Calculated properties

The (100) surface of tetragonal YOCl in P4/nmm (9.8 Å film) was studied in PBE0@PBE, where its E_vac − E_CBM equals 1.0 eV.

A (100) slab of beta-NaFeO2-type zinc germanium nitride (13.8 Å thick) was studied in HSE06@PBE, where its E_vac − E_CBM equals 4.2 eV.